Within SG4, InScGaAl2N5 in Cm is found to have an average electron effective mass of 0.29 m_0.
Within r²SCAN, V3Ge2Sn in Imm2 (remark: doubtful) is found to have a density of 6.123 g cm⁻³, an average distance from each atom to its closest neighbor of 2.615 Å, a unit-cell parameter a of 3.187 Å, a b-axis lattice constant of 4.048 Å, a unit-cell parameter c of 17.52 Å and a mean V-site bond distance (CN = 4) of 2.605 Å.